Calculated properties

* Ga2Al2PAs3 (space group Amm2), Cd substituting for Al (next to 2 As and 2 P), 1 in 8: optB88-vdW (remark: doubtful: it includes the strain energy of another functional's geometry) substitution energy 1.85 eV
* tetragonal YRu2Ga2B (space group P4/mmm), Pt_Ru, 1 of 8 replaced: LDA (remark: doubtful: it includes the strain energy of another functional's geometry) substitution energy -0.10 eV
* TiS2I2, Cl_S (site 1 of 2) in a sheet, 1 of 12 replaced: PET-OMat-S (machine-learned potential) substitution energy 0.06 eV
* trigonal Sc3In2AlN6 (space group P-3m1), O_N (site 3 of 3), 1 of 18 replaced: rSCAN (remark: doubtful: it includes the strain energy of another functional's geometry) substitution energy -1.83 eV
* hexagonal Sr5As3 (space group P63/mcm), Ge_As, 1 of 12 replaced: r²SCAN substitution energy 1.68 eV
* 4Hb-TaS2, Sb_Ta (site 1 of 2), 1 of 12 replaced: HSE06+D3(BJ) (remark: doubtful: it includes the strain energy of another functional's geometry) substitution energy 4.34 eV
* tetragonal Hf5Te4 (space group I4/m), Na_Hf (12-fold site), 1 of 15 replaced: vdW-DF3-opt2 (remark: doubtful: it includes the strain energy of another functional's geometry) substitution energy 1.66 eV
* tetragonal SrNiGe3 (space group I4mm), Fe_Ni, 1 of 5 replaced: HSE06 substitution energy 2.34 eV